Simulation summary

free-standing (011) slab of monoclinic (P21/c) HfO2 with 8 cation layers, 37 Å² surface cell, each side modified by 1 × (−3 O, +2 N) by r2SCAN+rVV10 (remark: not checked against measurements) => cation interlayer relaxation Δd_1,2 vs. bulk (counted from the surface inward, top and bottom averaged) -10.1 %, cation interlayer relaxation Δd_2,3 vs. bulk (counted from the surface inward, top and bottom averaged) -0.7 %, cation interlayer relaxation Δd_3,4 vs. bulk (counted from the surface inward, top and bottom averaged) 0.0 %